{"formula": "PbZn2O3", "sg": "Immm", "case": "at 10 GPa", "xc": "DD-RSH-CAM+SOC", "calculated band gap [eV]": 2.9}